Calculated properties

formula & space group & system & functional & remark & result \\
\hline
ZrTaCSn & P-3m1, trigonal & - & DFT (r2SCAN) & - & density of states within about 0.2 eV of the Fermi energy 0.377 states/eV per atom \\
Sr5Ca (110) & P4/mmm, tetragonal & 13.1 Å film & DFT (r2SCAN) & - & density of states within about 0.2 eV of the Fermi energy 1.457 states/eV per atom \\
RhPdAs & P4/nmm & - & HISS & - & density of states within about 0.2 eV of the Fermi energy 0.118 states/eV per atom \\
Zn2In3 & P4/mbm & (100) surface, 14.4 Å film & vdW-DF3-opt2 & - & density of states within about 0.2 eV of the Fermi energy 0.374 states/eV per atom \\
Hf2MoRu & P4/mmm, tetragonal & - & mBEEF & - & density of states within about 0.2 eV of the Fermi energy 0.795 states/eV per atom; avg. Fermi velocity v_F 5.273 10⁵ m/s \\
D019 WIr3 (10-11) & - & 6.4 Å film & hybrid DFT (HSE06) & doubtful & density of states within about 0.2 eV of the Fermi energy 0.690 states/eV per atom \\
Zr3SiO & Cmcm & (100) surface, 3.5 Å film & DFT (r2SCAN) & - & density of states within about 0.2 eV of the Fermi energy 0.493 states/eV per atom \\
BaSr2Mg2In2 (11-20) & R-3m, rhombohedral & 7.8 Å film & hybrid DFT (HSE06) & - & density of states within about 0.2 eV of the Fermi energy 0.883 states/eV per atom \\
YPt2Sn (10-10) & P63/mmc, hexagonal & 7.8 Å film & DFT (r2SCAN) & - & density of states within about 0.2 eV of the Fermi energy 0.672 states/eV per atom \\
LaMn6Sn4Ge2 & P6/mmm & (10-11) surface, 8.1 Å film & DFT-PBEsol & - & density of states within about 0.2 eV of the Fermi energy 0.636 states/eV per atom; spin polarisation of the electronic states near the Fermi level -6.79 %; largest atomic spin magnetic moment 3.157 Bohr magnetons \\
CoGa2 (001) & Cmcm, orthorhombic & 17.2 Å film & hybrid DFT (HSE06) & - & density of states within about 0.2 eV of the Fermi energy 0.279 states/eV per atom \\
BaPdInSn2 & I4mm & - & DFT-PBEsol & - & density of states within about 0.2 eV of the Fermi energy 0.371 states/eV per atom; modulus of rigidity (Hill average) 26.51 GPa; E_VRH 69.57 GPa; C11 99.88 GPa; C12 34.31 GPa; C13 48.12 GPa \\
SrPt3Si2 (10-10) & P63/mmc, hexagonal & 7.2 Å film & DFT (r2SCAN) & - & density of states within about 0.2 eV of the Fermi energy 0.424 states/eV per atom \\
Pd6Sb2P (10-10) & P-62m, hexagonal & 6.0 Å film & HSEsol & - & density of states within about 0.2 eV of the Fermi energy 0.223 states/eV per atom \\
Ta3Al2 (101) & P4/mbm, tetragonal & 10.8 Å film & DFT (r2SCAN) & - & density of states within about 0.2 eV of the Fermi energy 0.466 states/eV per atom \\
K2N2F & C2/m & - & hybrid DFT (HSE06) & - & density of states within about 0.2 eV of the Fermi energy 0.386 states/eV per atom \\
GeSeTe & Pmm2, orthorhombic & nanosheet, 5 layers & rVV10 & - & density of states within about 0.2 eV of the Fermi energy 0.396 states/eV per atom \\
PtAg (010) & Pmmn, orthorhombic & 4.7 Å film & hybrid DFT (HSE06) & - & density of states within about 0.2 eV of the Fermi energy 0.472 states/eV per atom \\
La2Sc & R32, rhombohedral & - & DFT (r2SCAN) & - & density of states within about 0.2 eV of the Fermi energy 1.481 states/eV per atom \\
Sc2HfGe2 (100) & P4/mbm, tetragonal & 7.1 Å film & AM05 & - & density of states within about 0.2 eV of the Fermi energy 1.514 states/eV per atom \\
VMoTaO6 (100) & P-421m, tetragonal & 7.1 Å film & DFT-PBEsol & - & density of states within about 0.2 eV of the Fermi energy 0.295 states/eV per atom; spin polarisation of the electronic states near the Fermi level 9.36 % \\
Zr3Au3Cu2 (10-10) & P-62m, hexagonal & 17.8 Å film & hybrid DFT (HSE06) & - & density of states within about 0.2 eV of the Fermi energy 0.686 states/eV per atom \\
CaGa2Sn & Pnma & (100) surface, 10.7 Å film & hybrid DFT (HSE06) & doubtful & density of states within about 0.2 eV of the Fermi energy 0.269 states/eV per atom \\
Hf3Zr2CN4 & I4mm & (110) surface, 6.8 Å film & hybrid DFT (HSE06) & doubtful & density of states within about 0.2 eV of the Fermi energy 0.196 states/eV per atom \\